Simulation summary

Task: estimate the r²SCAN result for NiAu (P4/nmm).
Answer: energy of formation 0.1 eV per atom

Task: estimate the HSE06 result for Mg$_{3}$ZnO$_{4}$ (Pm$\bar{3}$m).
Answer: energy of formation -2.5 eV per atom

Q: What does HSE06 give for Ni$_{2}$V$_{4}$O$_{9}$ (Cc)?
A: The energy of formation is -2.3 eV per atom.

Q: What does r²SCAN give for TiFeB$_{3}$ (Cmcm)?
A: The energy of formation is -0.7 eV per atom.

Q: What does r²SCAN give for OsSi$_{15}$B$_{8}$P$_{8}$ (C2)?
A: The energy of formation is -0.2 eV per atom.

Task: estimate the r²SCAN result for CoNi$_{7}$Ge$_{8}$ (P$\bar{1}$).
Answer: energy of formation -0.2 eV per atom

Q: What does r²SCAN give for Ni2VGa (Fm-3m)?
A: The energy of formation is -0.3 eV per atom.

Task: estimate the r2SCAN+U result for Mn$_{16}$O$_{31}$Se (Fmm2).
Answer: energy of formation -1.7 eV per atom